compound	system	theory	remark	result
Al2O3 on cation-terminated In0.5Ga0.5As(001)	O vacancy (charge 0; 4.5 Å into the amorphous Al2O3 from the interface; nearest its centre are Al at 1.7 Å, Al at 1.9 Å and Al at 2.0 Å) in a stack	PBEsol on HSE06 geometries	atoms' shifts narrowly missed their lab check; one small model of the interface; the alloy is an ordered stand-in	defect-induced initial-state Al 2p CLS of a single atom at 3.3 Å from the centre of the defect 0.11 eV
Al2O3 on Al0.25Ga0.75N(0001)	O vacancy (charge +2; 3.2 Å into the amorphous Al2O3 from the interface at the N face (000-1) of Al0.25Ga0.75N; nearest its centre are O at 2.4 Å, Al at 2.4 Å and Al at 2.5 Å) in a stack	PBEsol on HSE06 geometries	atoms' shifts narrowly missed their lab check; one small model of the interface; the glass has partly ordered; includes a wider rearrangement of the stack; atoms move off their sites	defect-induced initial-state Al 2p CLS of a single atom at 3.2 Å from the centre of the defect 0.71 eV; defect-induced initial-state Al 2p CLS of a single atom at 3.3 Å from the centre of the defect 0.82 eV; defect-induced O 1s core-level binding energy shift (initial-state approximation, single atom at 3.4 Å from the defect centre, lower-valued of 2 groups there) -0.05 eV; defect-induced initial-state O 1s binding-energy shift for one atom 3.4 Å from the defect center (higher-valued of 2 site types at that distance) 0.90 eV
a-Al2O3 on a-InGaZnO4	O vacancy with added NH (charge 0; 1.2 Å into the amorphous InGaZnO4 from the interface; nearest its centre are H at 0.5 Å, N at 0.5 Å and Al at 2.0 Å) in a stack	PBEsol on HSE06 geometries	atoms' shifts narrowly missed their lab check; one small model of the interface	defect-induced initial-state Al 2p CLS of a single atom at 2.0 Å from the centre of the defect -0.12 eV; defect-induced initial-state Ga 2p CLS of a single atom at 2.1 Å from the centre of the defect -0.02 eV; defect-induced initial-state In 3d CLS of a single atom at 2.3 Å from the centre of the defect -0.06 eV; defect-induced initial-state O 1s CLS of a single atom at 2.5 Å from the centre of the defect -0.08 eV; defect-induced initial-state O 1s CLS of a single atom at 2.6 Å from the centre of the defect -0.10 eV; defect-induced O 1s core-level binding energy shift (initial-state approximation, single atom at 2.9 Å from the defect centre, lower-valued of 2 groups there) -0.12 eV
a-Al2O3 on a-SiO2	O vacancy (charge 0; 4.4 Å into the amorphous Al2O3 from the interface; nearest its centre are Al at 1.2 Å, Al at 1.6 Å and O at 2.2 Å) in a stack	PBEsol on HSE06 geometries	atoms' shifts narrowly missed their lab check; one small model of the interface; includes a wider rearrangement of the stack; atoms move off their sites	defect-induced initial-state Al 2p CLS of a single atom at 1.2 Å from the centre of the defect 0.24 eV; defect-induced initial-state Al 2p CLS of a single atom at 1.6 Å from the centre of the defect 0.04 eV; defect-induced O 1s core-level binding energy shift (initial-state approximation, single atom at 2.2 Å from the defect centre, lower-valued of 2 groups there) -0.24 eV; defect-induced initial-state O 1s binding-energy shift for one atom 2.2 Å from the defect center (higher-valued of 2 site types at that distance) 0.80 eV; defect-induced initial-state Al 2p CLS of a single atom at 2.2 Å from the centre of the defect 0.46 eV; defect-induced initial-state O 1s CLS of a single atom at 2.7 Å from the centre of the defect 0.50 eV